First-principles data

At the r2SCAN level, Cu diffusion via vacancies in Ti2N (P42/mnm) (Ti-site substitutional–vacancy pair, vacancy also on the Ti site) (remark: not checked against measurements) shows an E_b(solute–vacancy), with E_b > 0 for attraction of 0.42 eV. At the transition-state theory with Eckart tunneling on PBE0-D3(BJ)//ωB97X-D3(BJ) level, the protolytic ligand substitution of WCl6(g) with (CH3)2NNH2(g) that produces W(CH3N(CH3)NH)Cl5(g) and releases HCl(g) (remark: the same calculation in ωB97M-V missed its lab check on rates) shows a log₁₀[k_∞(100 °C)/(cm³ molec⁻¹ s⁻¹)] of -25.0, a log₁₀[k_∞(200 °C)/(cm³ molec⁻¹ s⁻¹)] of -23.0, a log₁₀[k_∞(300 °C)/(cm³ molec⁻¹ s⁻¹)] of -21.7 and a log₁₀[k_∞(400 °C)/(cm³ molec⁻¹ s⁻¹)] of -20.7. At the DD-r2SCAN level, substitutional Cr on the Si site in α-quartz SiO2 (most favourable atomic arrangement for each defect charge) (remark: the supercell may bias an open shell's anisotropy; not checked against measurements) shows a lowest eigenvalue of the elastic dipole tensor in charge state 0 (positive for lattice expansion) of 0.1 eV, an intermediate eigenvalue of the elastic dipole tensor in charge state 0 (positive for lattice expansion) of 1.1 eV and a largest principal value of the elastic dipole tensor in charge state 0 (positive for lattice expansion) of 2.7 eV. At the r2SCAN level, an O atom (bonded to 1 In and 2 Ga; 2.94 Å from the defect) at an O vacancy holding two H (charge 0; as two H on metals; the missing O was bonded to 1 In and 2 Ga; nearest metals Ga at 2.0 Å, Ga at 2.0 Å, In at 2.4 Å, Zn at 2.9 Å and Zn at 3.0 Å) in non-crystalline InGaZnO4 (remark: not checked against measurements; a learned potential made the glass; with the core hole its sign may differ) shows an initial-state O 1s binding energy relative to the average for oxygen in the defect-free film of 0.30 eV and a defect-induced initial-state shift in the O 1s binding energy of the same atom of -0.13 eV.